Simulation summary

## Si(001)-2×1 surface without adsorbates, band of the bend of GeH bonded to three Si (2 modes per cell) at the reacting site after the step SiH2Cl2(g) → SiHCl2* + H* (at neighbouring atoms of two dimers in one row (bare Ge and bare Ge)), cell area 2.4 nm²
r2SCAN+rVV10 results
remark: not checked against measurements; this method's intensities are noisy on Si and Ge, and weak ones by twofold or more; the product may have lower forms
surface-normal component of the infrared intensity per cell: 0.5 km/mol

## amorphous SiO₂ slab bearing 4.1 OH per square nanometer of surface, band of the antisymmetric deformation of CH3 bonded to C (2 modes per cell) at the reacting site after the step O-H* + Si(nPr)Cl3 → O-Si(nPr)Cl2* + HCl, cell area 1.5 nm²
rev-vdW-DF2 results
remark: not checked against measurements; one small patch, and a learned potential made the glass; the product may have lower forms
surface-normal component of the infrared intensity per cell: 5.7 km/mol